First-principles data

Crystal & Space group & System & Functional & Remark & Result \\
\hline
2-atom Ru cluster on α-cristobalite SiO$_2$(101) with 4.9 Cl per 100 Å² & - & most favorable lying-down configuration & r²SCAN+rVV10 & the flat form may be barely stable, or a saddle; its magnetic state differs between methods & shortest Ru-Ru distance within the cluster 2.15 Å; shortest distance to a surface Cl atom 2.39 Å; net Bader charge on the cluster 0.07 e; net Hirshfeld spin moment on the cluster 3.9 μB; adhesion energy against the free cluster frozen in this shape (positive if bound) 0.79 eV \\
(110) MgF$_2$ surface & - & ligand transfer F* + Al(CH3)3 → CH3* + AlF(CH3)2, which hands CH3 to a top Mg atom (originally bonded to 5 F; already with 1 CH3 in place of as many F), 1.58 nm² surface cell & HSE06-D3(BJ)//r²SCAN+rVV10 & r2SCAN+rVV10 missed its lab check on barriers; no saddle was found; the barrier may be largely the molecule's release from another site; the product has a lower form & activation barrier (from the adsorbed state) 3.42 eV \\
the reaction Al(Me-amd)(CH3)2* → Al(Me-amd)(CH3)* + CH3* on Al/Sc-terminated Al3Sc(111) & - & Me-amd: N,N'-dimethylacetamidinate & harmonic transition-state theory on rev-vdW-DF2 & this method missed its lab check on barriers & log10 of the reaction probability per collision from the gas (300 °C) -0.5 \\
β-Si3N4(0001) with 6.0 NH2 and 6.0 NH per nm² & - & C atom (in a molecule with no bond to the surface; bonded to 3 H and C; one of 3 alike) of intact adsorbed tBuCOOH, coverage 0.67 per nm² & r²SCAN ΔSCF on r²SCAN+rVV10 geometries & not checked against measurements & core-level C 1s binding-energy shift (relative to C bonded to 3 H and C in gaseous tBuCOOH, a mean over 3 such atoms) -1.75 eV; initial-state part of the C 1s shift (relative to C bonded to 3 H and C in gaseous tBuCOOH, a mean over 3 such atoms) -0.79 eV; final-state (screening) part of the C 1s shift (relative to C bonded to 3 H and C in gaseous tBuCOOH, a mean over 3 such atoms) -0.96 eV \\
NbSi$_2$ (niobium disilicide) & #180 & H bound to the Nb vacancy, H coordinated by 2 Si and 1 Nb & r²SCAN & not checked against measurements & binding energy of interstitial H to the vacancy (positive if they attract, without zero-point energy) 0.50 eV; binding energy of interstitial H to the vacancy (positive if they attract, with zero-point energy) 0.52 eV \\
AlInP$_2$ & #115 & Mg on the Al site, atoms exchanged with reservoirs of the pure elements & HSE06 & not checked against measurements & formation energy with Fermi level in mid gap 0.38 eV; most stable charge with Fermi level in mid gap -1 e; formation energy with Fermi level at valence band top (charge 0) 1.35 eV; formation energy with Fermi level at valence band top (charge -1) 1.51 eV \\
zincblende SiGe & #216 & defect pair of B on the Ge site and a F interstitial defect, an ordered alloy, charge -1, spin 1/2, about Cs symmetry, nucleus: Ge with 1 F at 2.24 Å and 3 Si at 2.35 to 2.36 Å, with the most spin & HSE06 & this charge is never the stable one; probably depends on the cell's size; the isotropic part lacks core polarization & isotropic ⁷³Ge hyperfine coupling a -64.2 MHz; axial ⁷³Ge hyperfine coupling b (A∥ = a + 2b) -16.7 MHz \\
a single Sn adatom at an A step (with a square microfacet) of Re(0001) & - & - & PBEsol & the same calculation in r2SCAN+rVV10 missed its lab check on metal adatoms & adsorption energy at the step's foot, from the free atom (negative if bound) -5.536 eV \\
IrO2 & P42/mnm & Pd migration by the vacancy mechanism, on Ir's site, paired with a vacancy of Ir, rich limits set by the pure elements or spontaneous vacancies, ignoring other compounds & PBEsol on r²SCAN geometries & the same calculation in r2SCAN missed its lab check; a structure wasn't relaxed in its final electronic state; diffusion in real samples may be far faster & activation energy of diffusion with equilibrium vacancies (Ir-rich) 7.36 eV; activation energy of diffusion with equilibrium vacancies (O-rich) 4.71 eV \\
gaseous SiH2(SH) & - & name: dihydrido(sulfanyl)silicon & binary-encounter-Bethe (BEB) theory on G0W0 levels//ωB97X-D3(BJ) & this method missed its lab check & peak total electron-impact ionization cross section 8.84 Å² \\
amorphous SiO$_2$ (OH/Si = 1/6, modeled as Si$_{36}$O$_{75}$H$_6$) & - & reaction Si-OH + HBr → Si-Br + H2O of one molecule with one Si-OH bond, for a single site chosen for its low-energy transition state, bond length 1.61 Å, the Si under attack bound to 4 O and the departing O to 1 H and 1 Si at 125° to that bond & PBE0-D3(BJ) on r²SCAN+rVV10 geometries & barely checked against measurements; the glass is a bond-switching model; probably about 0.2 eV too low, to judge by coupled cluster on molecules; the highest of 2 saddles & transition-state energy (relative to the free gas and the empty glass) 0.57 eV; activation barrier (from the molecule's lowest state beside the bond) 0.74 eV \\
Ni at the coincidence interface of Cu(111) with Ti(0001) & - & one solute atom per 0.66 nm², matched at 4:3 surface cells, rotated by 30°, Ti strained by -0.6% and -0.6% & r²SCAN & not checked against measurements; an idealized interface, with no sites tried inside the Ti & segregation energy from a substitutional site in bulk Cu (negative if bound) (most stable site) -0.31 eV \\
initial complex formed between WOF$_4$ and CH$_3$SH in the gas phase before protolytic cleavage to WO(CH$_3$S)F$_3$ and HF & - & total electron spin 0 & r²SCAN-D4//ωB97X-D3(BJ) & not checked against measurements & enthalpy at 298 K relative to the separated reactants -64.4 kJ/mol \\
amorphous InGaZnO$_4$ with 6.9 OH groups/nm² & - & N atom (bonded to 2 C and In; accepting an H bond from O) of intact adsorbed In(NMe2)3, adsorption density 0.86 nm⁻² & r²SCAN on r²SCAN+rVV10 geometries & one small patch, and a learned potential made the glass; the surface is metastable, as it has a lower form & Bader charge of N (ground state) -1.23 e; Bader charge of N (with the core hole, counting its charge) -1.17 e; adsorbate's gain of Bader electrons with the core hole (which overstates the charge transfer) 0.21 \\
bare MgO(100) & - & ordered monolayer of the sulfonic acid C4H10O3S (R-SO3H → RSO3* + H*, R = butyl, H* on a surface anion) & BEEF-vdW on rev-vdW-DF2 geometries & this kind of calculation missed its lab check & packing density with the lowest energy per molecule (out of 3.25, 3.79 and 4.55) 3.25 molecules/nm² \\
NH$_3$* on Al/Ru-terminated RuAl(110) & - & surface cell area 1.01 nm² & rev-vdW-DF2 & - & work function (1.0 per nm²) 4.06 eV; mean Bader charge per adsorbate (1.0 per nm²) 0.12 e; work function (2.0 per nm²) 3.36 eV; mean Bader charge per adsorbate (2.0 per nm²) 0.10 e; work function (3.0 per nm²) 2.87 eV; mean Bader charge per adsorbate (3.0 per nm²) 0.07 e \\
SiH3CH3 adsorbed on Co/Si-terminated CoSi(100) precovered with 4.3 PF3 per nm² & - & 1.17 nm² cell & rev-vdW-DF2 & this method missed its lab check on clean surfaces & adsorption energy (negative if bound) -1.12 eV \\
clean TiN(100) surface & - & C atom (bonded to H and 2 C, and to Ti of the surface; C-C 1.36 to 1.48 Å, C-surface Ti 2.74 Å; one of 2 alike) of intact adsorbed pyridine, adsorption density 0.86 nm⁻² & PBEsol ΔSCF on r²SCAN+rVV10 geometries & not checked against measurements & core-level C 1s binding-energy shift (relative to C bonded to H and 2 C in gaseous pyridine, the lower in binding energy of 2 such, after adding the adsorbate-free surface's work function) -3.44 eV \\
alpha-germanium & - & defect pair of C on a lattice site and a F interstitial defect, at the measured lattice, charge -1, C2v symmetry, local vibrational mode: the 2nd highest of 3 & HSE06 & the cell may be too small & harmonic wavenumber (64-site cell, one k-point) 562 cm-1 \\
reaction Al(N(CH3)2)2(MeCp)* → Al(N(CH3)2)(MeCp)* + N(CH3)2* on Al-terminated D023-ZrAl3(110) & - & - & harmonic transition-state theory on r²SCAN+rVV10//rev-vdW-DF2 & the same calculation in rev-vdW-DF2 missed its lab check on barriers & log10 of the forward rate constant in s⁻¹ (200 °C) 7.7; log10 of the forward rate constant in s⁻¹ (300 °C) 8.7; log10 of the forward rate constant in s⁻¹ (400 °C) 9.4; log10 of the backward rate constant in s⁻¹ (300 °C, per site at unit coverages) 1.4; log10 of the reaction probability per collision from the gas (300 °C) 0.0 \\
reaction Co(CH3N(CH2)CH2CH2N(CH3)CH3)* → Co* + CH3N(CH2)CH2CH2N(CH3)CH3* on Al/Co-terminated CoAl(110) precovered with 2.2 I per nm² & - & surface cell area 0.91 nm² & harmonic transition-state theory on rev-vdW-DF2 & this method missed its lab check on clean surfaces' barriers; the barrier may be too high, as the path starts above the reactants' lowest state; only an estimate, as no saddle converged & log10 of the forward rate constant in s⁻¹ (200 °C) -3.5; log10 of the forward rate constant in s⁻¹ (300 °C) -0.6; log10 of the forward rate constant in s⁻¹ (400 °C) 1.4; log10 of the backward rate constant in s⁻¹ (300 °C, per site at unit coverages) 2.5 \\
TaF$_5$* → TaF$_4$* + F* on Cl-precovered, Si-terminated TaSi$_2$(10$\bar{1}$2) (7.9 Cl/nm²) & - & surface cell area 1.53 nm² & harmonic transition-state theory on r²SCAN+rVV10//rev-vdW-DF2 & the same calculation in rev-vdW-DF2 missed its lab check on clean surfaces' barriers; the surface itself rearranges; the layer rearranges into a lower form than its reference; counts from the reactant's rearranged layer; the top may be too high, as its layer is in a higher form than the reactant's; may include a further rebuilding of the surface; may be too fast, as any rise to the separated fragments isn't counted & log10 of the forward rate constant in s⁻¹ (200 °C) -7.8; log10 of the forward rate constant in s⁻¹ (300 °C) -4.4; log10 of the forward rate constant in s⁻¹ (400 °C) -2.1 \\
substitutional Zr on the Ta site in amorphous Ta$_{39}$Al$_{14}$N$_{47}$ & - & site-averaged & r²SCAN & not checked against measurements; a learned potential made the glass; sites were chosen for an easy hop of the host's atom & binding energy to a neighbouring Ta vacancy (positive if they attract) 0.13 eV; barrier to hop into a neighbouring Ta vacancy 1.06 eV; activation energy of the vacancy hop relative to Ta's own (barrier difference less binding) -0.54 eV \\
gas-phase protonolysis CrO$_2$Cl$_2$ + (CH$_3$)$_3$CNH$_2$ → CrO$_2$((CH$_3$)$_3$CNH)Cl + HCl & - & - & PW6B95-D3(BJ)//ωB97X-D3(BJ) & the same calculation in ωB97M-V missed its lab check on activation energies & activation enthalpy at 298 K (from separated reactants, singlet path) 39.3 kJ/mol \\